First-principles data

Calculations on SnSiO4 [C2] with PBE yield a Debye temperature derived from elastic moduli of 264.1 K.
With PET-OMat-S (machine-learned potential), we obtain for InAl₂SrLiP₄ [P4̄2m, #111] a Debye temperature derived from elastic moduli of 240.5 K.
Calculations on GeSi5 [C2/m] with r2SCAN yield a Debye temperature derived from elastic moduli of 579.5 K.
Calculations on ordered In₀.₂₅Ga₀.₇₅Sb₀.₅As₀.₅ [Amm2, #38] with PBE (remark: doubtful) yield a Debye temperature derived from elastic moduli of 247.2 K.